Within r2SCAN meta-GGA, Al1 Nd3 Ni1 S7 (space group P6_3, no. 173) is found to have a maximum sphere-projected spin moment ms without 4f moments of 1.39 Bohr magnetons, an avg. spin splitting (VBM − 1 eV to VBM) of 0.019 eV, an avg. spin splitting (CBM to CBM + 1 eV) of 0.008 eV and an energy by which the best altermagnetic configuration is favored over the best non-altermagnetic one of 0.0 meV per magnetic atom.

Within r2SCAN meta-GGA, pyrochlore Pr2Ir2O7 is found to have a maximum sphere-projected spin moment ms without 4f moments of 0.36 Bohr magnetons and an energy by which the best altermagnetic configuration is favored over the best non-altermagnetic one of -12 meV per magnetic atom.

Ba1 Er1 Mn2 O5 (space group P4/nmm, no. 129) was studied in r²SCAN+U, where its maximum sphere-projected spin moment ms without 4f moments equals 3.88 Bohr magnetons.

Within r²SCAN+U, Cu3 Ho1 O8 Pb2 Sr2 (space group P2_1/c, no. 14) is found to have a maximum sphere-projected spin moment ms without 4f moments of 0.60 Bohr magnetons and an energy by which the best altermagnetic configuration is favored over the best non-altermagnetic one of -5.4 meV per magnetic atom.

B4 Co4 Ho1 (space group P4_2/nmc, no. 137) was studied in r2SCAN meta-GGA, where its maximum sphere-projected spin moment ms without 4f moments equals 0.63 Bohr magnetons and its energy by which the best altermagnetic configuration is favored over the best non-altermagnetic one equals -31 meV per magnetic atom.

Within r²SCAN+U, Ca1 Cl1 Cu1 O3 Sm1 (space group P4/nmm, no. 129) is found to have a maximum sphere-projected spin moment ms without 4f moments of 0.58 Bohr magnetons.

Within r2SCAN meta-GGA, Ge1 Mn1 Tm1 (space group Pnma, no. 62) is found to have a maximum sphere-projected spin moment ms without 4f moments of 3.80 Bohr magnetons and an energy by which the best altermagnetic configuration is favored over the best non-altermagnetic one of -11 meV per magnetic atom.

Ba5 Mn4 Nd8 O21 (space group I4/m, no. 87) was studied in r²SCAN+U, where its maximum sphere-projected spin moment ms without 4f moments equals 3.99 Bohr magnetons and its energy by which the best altermagnetic configuration is favored over the best non-altermagnetic one equals -0.6 meV per magnetic atom.

Mn4 Sm3 Sn4 (space group Immm, no. 71) was studied in r2SCAN meta-GGA, where its maximum sphere-projected spin moment ms without 4f moments equals 3.95 Bohr magnetons and its energy by which the best altermagnetic configuration is favored over the best non-altermagnetic one equals -99 meV per magnetic atom.

Within r2SCAN meta-GGA, Ir1 O7 Pr3 (space group Cmcm, no. 63) is found to have a maximum sphere-projected spin moment ms without 4f moments of 0.83 Bohr magnetons and an energy by which the best altermagnetic configuration is favored over the best non-altermagnetic one of -3.2 meV per magnetic atom.

Cs2 Np1 Se6 Tb2 (space group C2/m, no. 12) was studied in r²SCAN+rVV10, where its maximum sphere-projected spin moment ms without 4f moments equals 3.05 Bohr magnetons.

B2 Co3 Sm1 (space group P6/mmm, no. 191) was studied in r2SCAN meta-GGA, where its maximum sphere-projected spin moment ms without 4f moments equals 0.66 Bohr magnetons.

PrCoGa (space group Pnma) was studied in r2SCAN meta-GGA, where its maximum sphere-projected spin moment ms without 4f moments equals 1.59 Bohr magnetons and its energy by which the best altermagnetic configuration is favored over the best non-altermagnetic one equals -9.1 meV per magnetic atom.

Within r²SCAN+U, scheelite-type ErCrO4 is found to have a maximum sphere-projected spin moment ms without 4f moments of 0.80 Bohr magnetons.

Er2CoAl3 (space group P63/mmc) was studied in r2SCAN meta-GGA, where its maximum sphere-projected spin moment ms without 4f moments equals 1.23 Bohr magnetons and its energy by which the best altermagnetic configuration is favored over the best non-altermagnetic one equals -37 meV per magnetic atom.

Er1 Fe6 Ge6 (space group P6/mmm, no. 191) was studied in r2SCAN meta-GGA, where its maximum sphere-projected spin moment ms without 4f moments equals 2.55 Bohr magnetons and its energy by which the best altermagnetic configuration is favored over the best non-altermagnetic one equals -286 meV per magnetic atom.

TbMnB4 (space group Pbam) was studied in r2SCAN meta-GGA, where its maximum sphere-projected spin moment ms without 4f moments equals 2.25 Bohr magnetons and its energy by which the best altermagnetic configuration is favored over the best non-altermagnetic one equals -1.1 meV per magnetic atom.

Dy3 Ga1 Ni1 S7 (space group P6_3, no. 173) was studied in r2SCAN meta-GGA, where its maximum sphere-projected spin moment ms without 4f moments equals 1.36 Bohr magnetons, its avg. spin splitting (VBM − 1 eV to VBM) equals 0.025 eV, its avg. spin splitting (CBM to CBM + 1 eV) equals 0.012 eV and its energy by which the best altermagnetic configuration is favored over the best non-altermagnetic one equals -0.1 meV per magnetic atom.

Within r2SCAN meta-GGA, TbFeSi (space group P4/nmm) is found to have a maximum sphere-projected spin moment ms without 4f moments of 2.36 Bohr magnetons.

Within r2SCAN meta-GGA, Tm2Ru2O7 (space group Fd-3m) is found to have a maximum sphere-projected spin moment ms without 4f moments of 1.18 Bohr magnetons.

Within r2SCAN meta-GGA, Mn1 Si1 Tb1 (space group P4/nmm, no. 129) is found to have a maximum sphere-projected spin moment ms without 4f moments of 3.60 Bohr magnetons.

Within r2SCAN meta-GGA, Ho1 Mn12 (space group I-4m2, no. 119) is found to have a maximum sphere-projected spin moment ms without 4f moments of 3.78 Bohr magnetons and an energy by which the best altermagnetic configuration is favored over the best non-altermagnetic one of -21 meV per magnetic atom.

B2 Dy3 Ni13 (space group P6/mmm, no. 191) was studied in r2SCAN meta-GGA, where its maximum sphere-projected spin moment ms without 4f moments equals 0.49 Bohr magnetons.

Within r2SCAN meta-GGA, BaNd2CoS5 (space group I4/mcm) is found to have a maximum sphere-projected spin moment ms without 4f moments of 2.26 Bohr magnetons.

Within r2SCAN meta-GGA, C14 Laves phase SmRu2 is found to have a maximum sphere-projected spin moment ms without 4f moments of 0.40 Bohr magnetons.

Ba1 Co1 Dy2 O5 (space group Immm, no. 71) was studied in r²SCAN+U, where its maximum sphere-projected spin moment ms without 4f moments equals 2.44 Bohr magnetons.

Within r2SCAN meta-GGA, Co2 Ho3 Zn4 (space group C2/m, no. 12) is found to have a maximum sphere-projected spin moment ms without 4f moments of 1.50 Bohr magnetons.

Within r2SCAN meta-GGA, Ba2ErRuO6 (space group Fm-3m) is found to have a maximum sphere-projected spin moment ms without 4f moments of 1.57 Bohr magnetons.

Within r2SCAN meta-GGA, C4 Er2 Mn1 (space group P-1, no. 2) is found to have a maximum sphere-projected spin moment ms without 4f moments of 2.12 Bohr magnetons.

B4 Fe4 Pr1 (space group P4_2/n, no. 86) was studied in r2SCAN meta-GGA, where its maximum sphere-projected spin moment ms without 4f moments equals 1.85 Bohr magnetons and its energy by which the best altermagnetic configuration is favored over the best non-altermagnetic one equals -82 meV per magnetic atom.

Ba1 Fe2 Ho1 O5 (space group Pmma, no. 51) was studied in r²SCAN+U, where its maximum sphere-projected spin moment ms without 4f moments equals 3.73 Bohr magnetons.

B4 Cr1 Nd1 (space group Pbam, no. 55) was studied in r2SCAN meta-GGA, where its maximum sphere-projected spin moment ms without 4f moments equals 1.84 Bohr magnetons and its energy by which the best altermagnetic configuration is favored over the best non-altermagnetic one equals -238 meV per magnetic atom.